product complex of the gas-phase silylation Sc(Me-amd)3 + SiH4 → Sc(Me-amd)2(SiH3) + HMe-amd, singlet; HMe-amd: N,N'-dimethylacetamidine, Me-amd: N,N'-dimethylacetamidinate by ωB97X-D3(BJ) → H-N distance (bond that the reaction forms) 1.01 Å, H-N Mayer bond order (bond that the reaction forms) 0.91
gas-phase reaction Mo(CO)5 + Si(NH2)(OSiH3)3 → MoH(NHSi(OSiH3)3)(CO)5, second reactant: a molecular model of an amino group on oxide; surface modeled: silicon oxynitride by ωB97X-D3(BJ) (remark: the path may end in a higher isomer of the product) → H-N distance (broken bond, in the product) 3.71 Å, H-N Mayer bond order (broken bond, in the product) 0.02, Mo-H Mayer bond order (new bond in the product) 0.69
post-reaction complex of the gas-phase protolysis Al(N(CH3)2)3 + CH3SH → Al(N(CH3)2)2(CH3S) + HN(CH3)2, singlet by ωB97X-D3(BJ) → H-N distance (bond that the reaction forms) 1.02 Å, H-N Mayer bond order (bond that the reaction forms) 0.93
pre-reaction complex of the gas-phase protonolysis Sc(N(CH3)2)3 + CH3OH → Sc(N(CH3)2)2(CH3O) + HN(CH3)2, singlet by ωB97X-D3(BJ) → H-N distance (bond that the reaction forms) 2.72 Å, H-N Mayer bond order (bond that the reaction forms) 0.00
transition state of the gas-phase reaction MoCp2 + cyclo[NHSiH2NHSiH2] → MoH(cyclo[NSiH2NHSiH2])Cp2, triplet path; second reactant: a molecular model of a silazane ring of two Si; surface modeled: silicon nitride by ωB97X-D3(BJ) → H-N distance (breaking bond) 1.37 Å, H-N Mayer bond order (breaking bond) 0.30, Mo-H distance (forming bond) 1.72 Å, Mo-H Mayer bond order (forming bond) 0.59, Mo-N distance (forming bond) 2.14 Å, Mo-N Mayer bond order (forming bond) 0.40